Computed values

Si, substitutional Fe, charge 0, spin 2, about Cs symmetry, nucleus: Si with 3 Si at 2.33 to 2.37 Å and 1 Fe at 2.39 Å, 2.39 Å from the atom with the most spin, mean of 2 alike | PBEsol on HSE06 geometries (remark: not a gapped ground state in this method; the isotropic part lacks core polarization) | isotropic ²⁹Si hyperfine coupling a -1.32 MHz | axial ²⁹Si hyperfine coupling b (A∥ = a + 2b) -2.72 MHz